DFT results

We ran HSE06 on a Ti-on-Si substitution in β-Si₃N₄ (μ_tot(q = 0) = 0 μB, μ_tot(q = -1) = 1 μB) (remark: such values missed their lab check) and found that its Franck–Condon shift dFC in charge state 0, from the geometry of charge state -1 is 0.78 eV, its SHR in charge state 0, from the geometry of charge state -1 is 10, its ħω_eff, charge state q = 0, along the 0/-1 configuration coordinate is 67 meV, its Franck–Condon shift dFC in charge state -1, from the geometry of charge state 0 is 0.76 eV, its SHR in charge state -1, from the geometry of charge state 0 is 10 and its ħω_eff, charge state q = -1, along the 0/-1 configuration coordinate is 64 meV.
When Ir on Si's site in alpha-quartz SiO2 in P3221 (net spin 2 μB at charge -3 and 1 μB at charge -4) is calculated with DD-r2SCAN (remark: the spin is unsure; an unsure charge correction; such values missed their lab check), the Franck–Condon shift dFC in charge state -3, from the geometry of charge state -4 is 1.06 eV, the SHR in charge state -3, from the geometry of charge state -4 is 26, the ħω_eff, charge state q = -3, along the -3/-4 configuration coordinate is 31 meV, the Franck–Condon shift dFC in charge state -4, from the geometry of charge state -3 is 1.09 eV, the SHR in charge state -4, from the geometry of charge state -3 is 28 and the ħω_eff, charge state q = -4, along the -3/-4 configuration coordinate is 30 meV.
We ran DD-r2SCAN on an As-on-Hf substitution in monoclinic HfO₂ (μ_tot(q = -2) = 1 μB, μ_tot(q = -3) = 0 μB) (remark: one charge is never the lowest (negative U); the same atoms are lower as another defect; such values missed their lab check) and found that its Franck–Condon shift dFC in charge state -2, from the geometry of charge state -3 is 1.30 eV, its SHR in charge state -2, from the geometry of charge state -3 is 44, its ħω_eff, charge state q = -2, along the -2/-3 configuration coordinate is 25 meV, its Franck–Condon shift dFC in charge state -3, from the geometry of charge state -2 is 1.27 eV, its SHR in charge state -3, from the geometry of charge state -2 is 39 and its ħω_eff, charge state q = -3, along the -2/-3 configuration coordinate is 28 meV.
When the Ga–Pt complex (Ga_Si–Pt_Si) in Si (μ_tot(q = 0) = 1 μB, μ_tot(q = -1) = 0 μB) is calculated with DD-r2SCAN (remark: the spin is unsure; such values missed their lab check), the Franck–Condon shift dFC in charge state 0, from the geometry of charge state -1 is 0.17 eV, the SHR in charge state 0, from the geometry of charge state -1 is 12, the ħω_eff, charge state q = 0, along the 0/-1 configuration coordinate is 14 meV, the Franck–Condon shift dFC in charge state -1, from the geometry of charge state 0 is 0.17 eV, the SHR in charge state -1, from the geometry of charge state 0 is 12 and the ħω_eff, charge state q = -1, along the 0/-1 configuration coordinate is 14 meV.
We ran DD-r2SCAN on Ga on Zn's site next to a vacancy of O in InGaZnO4 in P2/m (with its cations ordered, on the O site with 2 Ga + 2 Zn neighbours at a mean 1.99 Å, net spin 1 μB at charge +2 and 0 μB at charge +1, in a metastable form at charge +2) (remark: one charge is never the lowest (negative U); the pair isn't bound at some charges; such values missed their lab check) and found that its Franck–Condon shift dFC in charge state +2, from the geometry of charge state +1 is 1.38 eV, its SHR in charge state +2, from the geometry of charge state +1 is 63, its ħω_eff, charge state q = +2, along the +2/+1 configuration coordinate is 19 meV, its Franck–Condon shift dFC in charge state +1, from the geometry of charge state +2 is 1.19 eV, its SHR in charge state +1, from the geometry of charge state +2 is 49 and its ħω_eff, charge state q = +1, along the +2/+1 configuration coordinate is 20 meV.
When a Li-on-Ga substitution in GaN (μ_tot(q = 0) = 2 μB, μ_tot(q = -1) = 1 μB) is calculated with HSE06 (remark: from an extrapolated curve; such values missed their lab check), the Franck–Condon shift dFC in charge state 0, from the geometry of charge state -1 is 0.48 eV and the SHR in charge state 0, from the geometry of charge state -1 is 12.
We ran r2SCAN on a Si monovacancy in beta-SiC (μ_tot(q = 0) = 0 μB, μ_tot(q = -1) = 1 μB, q = -1 in a metastable atomic configuration) (remark: the spin is unsure; may be a broken-symmetry spin state; such values missed their lab check) and found that its Franck–Condon shift dFC in charge state 0, from the geometry of charge state -1 is 0.23 eV, its SHR in charge state 0, from the geometry of charge state -1 is 3.4, its ħω_eff, charge state q = 0, along the 0/-1 configuration coordinate is 54 meV, its Franck–Condon shift dFC in charge state -1, from the geometry of charge state 0 is 0.23 eV, its SHR in charge state -1, from the geometry of charge state 0 is 3.4 and its ħω_eff, charge state q = -1, along the 0/-1 configuration coordinate is 55 meV.
When Br on O's site in alpha-Al2O3 in R-3c (net spin 0 μB at charge +5 and 1 μB at charge +4) is calculated with HISS (remark: it has rearranged away from the named sites; one charge is never the lowest (negative U); an unsure charge correction; such values missed their lab check), the Franck–Condon shift dFC in charge state +5, from the geometry of charge state +4 is 2.58 eV, the SHR in charge state +5, from the geometry of charge state +4 is 40, the ħω_eff, charge state q = +5, along the +5/+4 configuration coordinate is 59 meV, the Franck–Condon shift dFC in charge state +4, from the geometry of charge state +5 is 2.36 eV, the SHR in charge state +4, from the geometry of charge state +5 is 56 and the ħω_eff, charge state q = +4, along the +5/+4 configuration coordinate is 38 meV.
We ran HISS on Mo on In's site in bixbyite In2O3 in Ia-3 (on the In site with 6 O neighbours at a mean 2.19 Å, net spin 1 μB at charge +2 and 2 μB at charge +1, in a metastable form at charge +2) (remark: such values missed their lab check) and found that its Franck–Condon shift dFC in charge state +2, from the geometry of charge state +1 is 1.01 eV, its SHR in charge state +2, from the geometry of charge state +1 is 20, its ħω_eff, charge state q = +2, along the +2/+1 configuration coordinate is 47 meV, its Franck–Condon shift dFC in charge state +1, from the geometry of charge state +2 is 1.08 eV, its SHR in charge state +1, from the geometry of charge state +2 is 22 and its ħω_eff, charge state q = +1, along the +2/+1 configuration coordinate is 46 meV.
We ran r2SCAN on a vacancy of Al in wurtzite AlN in P63mc (net spin 2 μB at charge -1 and 1 μB at charge -2) (remark: such values missed their lab check) and found that its Franck–Condon shift dFC in charge state -1, from the geometry of charge state -2 is 0.48 eV, its SHR in charge state -1, from the geometry of charge state -2 is 7.2, its ħω_eff, charge state q = -1, along the -1/-2 configuration coordinate is 51 meV, its Franck–Condon shift dFC in charge state -2, from the geometry of charge state -1 is 0.49 eV, its SHR in charge state -2, from the geometry of charge state -1 is 7.1 and its ħω_eff, charge state q = -2, along the -1/-2 configuration coordinate is 55 meV.
When a vacancy of Ge next to interstitial F in diamond-cubic Ge in Fd-3m (net spin 2 μB at charge -1 and 1 μB at charge -2) is calculated with HISS (remark: the spin is unsure; such values missed their lab check), the Franck–Condon shift dFC in charge state -1, from the geometry of charge state -2 is 0.15 eV and the Franck–Condon shift dFC in charge state -2, from the geometry of charge state -1 is 0.15 eV.
When Te on O's site in β-Ga2O3 in C2/m (on the O site with 3 Ga neighbours at a mean 1.91 Å, net spin 0 μB at charge +6 and 1 μB at charge +5, in a metastable form at charge +6) is calculated with HSE06 (remark: it has rearranged away from the named sites; the same atoms are lower as another defect; one charge is never the lowest (negative U); an unsure charge correction; such values missed their lab check), the Franck–Condon shift dFC in charge state +6, from the geometry of charge state +5 is 1.86 eV, the SHR in charge state +6, from the geometry of charge state +5 is 41, the ħω_eff, charge state q = +6, along the +6/+5 configuration coordinate is 42 meV, the Franck–Condon shift dFC in charge state +5, from the geometry of charge state +6 is 1.64 eV, the SHR in charge state +5, from the geometry of charge state +6 is 48 and the ħω_eff, charge state q = +5, along the +6/+5 configuration coordinate is 30 meV.